r2SCAN+rVV10 run on Ba3HfTi2O9 in P-3m1, V substituting for Ti, 1 in 4 (remark: doubtful: the cell's symmetry or starting geometry may have kept it from a lower structure) finished: ΔE_sub = 2.47 eV
vdW-DF-cx run on TiAgCuAl in P4mm, neutral Cu-on-Ti antisite, 32-atom cell finished: density of states N(E) averaged over approximately E_F ± 0.4 eV = 0.591 states/eV per atom
LDA run on Hf1 Nb1 S1 Se1 Te2 in No. 1 (remark: doubtful: it includes the strain energy of another functional's geometry) finished: E_form = -0.97 eV per atom
MS0 run on Al2 Pd1 Ti3 in No. 65, Au substitutional on Pd, 1 out of 6 finished: density of states N(E) averaged over approximately E_F ± 0.4 eV = 0.891 states/eV per atom